Simulation summary

1. Y₂B₃C₂ in No. 65, r²SCAN geometry, a < c < b setting: r2SCAN meta-GGA product ρλ of resistivity and mean free path (constant mean free path, along a) 15.5 ×10⁻¹⁶ Ω m², product ρλ of resistivity and mean free path (constant mean free path, along b) 10.2 ×10⁻¹⁶ Ω m², product ρλ of resistivity and mean free path (constant mean free path, along c) 17.5 ×10⁻¹⁶ Ω m², product ρλ of resistivity and mean free path (constant mean free path, from the conductivity's mean over directions) 13.7 ×10⁻¹⁶ Ω m²